{"formula": "ordered CdTe0.5S0.5", "sg": "#8", "xc": "DFT-LDA", "remark": "doubtful: it includes the strain energy of another functional's geometry", "energy of mixing ΔE_mix (reference states: CdS and CdTe, both in space group P63mc) [meV atom⁻¹]": 19.00}